Calculated properties

SnZnO2 [Pm] (at 1.5 GPa) was studied in LDA, where its calculated band gap equals 0.36 eV.
Within HSEsol, GeBi2Sb2Te7 [P3m1] (remark: doubtful: the step to a band edge, which was taken from another method's bands, may not hold here) is found to have a calculated minimum direct energy gap of 0.487 eV.
CuAgRu [P3m1, #156] was studied in PET-OMat-S (machine-learned potential), where its E_form equals 0.33 eV per atom.
Ni3Pd2Fe4Mn [P4mm, #99] (+0.75% strain applied along the [100] axis) was studied in PBE, where its volume equals 12.6 A^3/atom.
Within r2SCAN+rVV10, SnPbO3 [Cmcm, #63] is found to have a Hill-averaged shear modulus GH of 52.27 GPa, a Hill-averaged Young's modulus of 134.6 GPa and a Poisson's ratio (Voigt–Reuss–Hill average) of 0.288.
Within r²SCAN, CsInHf2O6 [P4/mmm] (remark: doubtful: it includes the strain energy of another functional's geometry) is found to have an E_form of -2.72 eV per atom.
Within PBE, ordered InAs0.125P0.125Sb0.75 [Imm2, #44] (uniaxial ε_[100] = +1.5%, ε⊥ = 0) is found to have an E_strained − E_unstrained of 1.598 meV/atom and a stress along the uniaxial loading direction (positive for tension) of 0.983 GPa.
VNbO5 [Cm, #8] ((001) biaxial strain, ε = -2.4%) was studied in PBEsol, where its lattice parameter a equals 12.01 Å, its cell length b equals 3.612 Å, its c-axis length equals 4.095 Å, its density ρ equals 4.187 g/cc, its mean NN distance equals 1.752 Å and its shortest Nb–neighbor distance in the first coordination shell equals 1.764 Å.
HfAl2MgO6 [P4/mmm, #123] was studied in PBE, where its volume equals 9.7 A^3/atom.
TaSbO5 [Pm, #6] was studied in PBE (remark: doubtful), where its first-shell Sb bond distance (max.) equals 2.131 Å.
AuPd6Mg [P4/mmm, #123] was studied in rVV10, where its density of states within about 0.2 eV of the Fermi energy equals 1.018 states/eV per atom.
Ag2HCl [R-3m, #166] was studied in PBE, where its electron band mass equals 0.11 m0.